Simulation summary

Task: estimate the RPBE//rev-vdW-DF2 result for AlF2I adsorbed on Al-terminated Al3Ti(110) (remark: the same calculation in rev-vdW-DF2 missed its lab check on binding energies).
Answer: free energy of adsorption with harmonic vibrational contributions at 200 °C and 10 Pa -0.16 eV, free energy of adsorption with harmonic vibrational contributions at 300 °C and 10 Pa 0.11 eV and free energy of adsorption with harmonic vibrational contributions at 400 °C and 10 Pa 0.38 eV

Task: estimate the rev-vdW-DF2 result for the surface step Al(Me-amd)(C2H5)2(ads) → Al(Me-amd)(C2H5)(ads) + C2H5(ads) on the Al/Sc termination of Al3Sc(111) (Me-amd: N,N'-dimethylacetamidinate).
Answer: Al–C distance in the transition state, breaking bond 2.66 angstrom, ν‡ (magnitude of the imaginary frequency, fixed slab) 102 cm⁻¹, Q_ads^TS (Bader, net) -1.33 e and ZPE(TS) − ZPE(reactant state) -0.02 eV

Task: estimate the B2GP-PLYP-D3(BJ)//ωB97X-D3(BJ) result for the gas-phase dissociative ionization e⁻ + GeH2(PMe3) → GeH(PMe3)⁺ + H + 2 e⁻ (remark: not checked against measurements).
Answer: Eth (thermochemical, 0 K) 8.95 eV

Q: What does PBE0-D3(BJ)/SMD//B3LYP-D4 with 12 explicit outer waters give for the aqueous half-reaction [Cr(OH)2(H2O)4]⁺ + H⁺ + e⁻ ⇌ [Cr(OH)(H2O)4]⁺ + H2O (remark: the method's mean absolute error on like measurements is 0.19 V)?
A: The standard reduction potential vs. SHE is -0.26 V.

Q: What does scalar-relativistic r2SCAN give for the He–Ti pair (neutral atoms, isolated) (in the lowest electronic state located)?
A: The E(next) − E(lowest) for the electron configurations found at R = 0.4 Å is 0.03 eV, the E(next) − E(lowest) for the electron configurations found at R = 0.45 Å is 0.12 eV, the E(next) − E(lowest) for the electron configurations found at R = 0.5 Å is 0.37 eV, the E(next) − E(lowest) for the electron configurations found at R = 0.6 Å is 0.77 eV, the E(next) − E(lowest) for the electron configurations found at R = 0.7 Å is 0.83 eV and the E(next) − E(lowest) for the electron configurations found at R = 0.8 Å is 0.61 eV.

Q: What does HSE06 give for a single oxygen vacancy near the interface between (100)-oriented orthorhombic Hf0.5Zr0.5O2 and the amorphous SiO2 beneath it (site bonded to 2 Hf and 1 Zr, 5.7 Å on the orthorhombic Hf0.5Zr0.5O2 side of interface 2) (remark: one site in one model; shallow levels aren't counted; the defect moves or rebonds away from this site)?
A: The stable charge state with the Fermi level at the VBM of orthorhombic Hf0.5Zr0.5O2 is 2 e and the most stable charge state for EF at the conduction band minimum of orthorhombic Hf0.5Zr0.5O2 is -2 e.

Task: estimate the PBEsol result for wurtzite Al0.83Sc0.17N with 16.7% Gd on the cation sublattice (zero pressure, single Al32Sc8Gd8N48 SQS realization, uniform (no nucleation or domain walls) switching through the layered hexagonal structure) (remark: not checked against measurements).
Answer: ferroelectric switching energy barrier 134.0 meV per formula unit and ΔE between final and initial polarization states, E_final − E_initial, with dopants kept on their original sites -11.8 meV per formula unit

Task: estimate the BEEF-vdW on rescaled rev-vdW-DF2 geometries result for Zn in place of one Cu atom in the top plane of the Cu(110) surface (remark: the same calculation in rev-vdW-DF2 missed its lab check on pure metals).
Answer: energy to replace one copper atom with zinc using the elemental solids as reservoirs -0.49 eV and impurity segregation energy, E(this site) − E(same site type 3.7 Å deep) -0.29 eV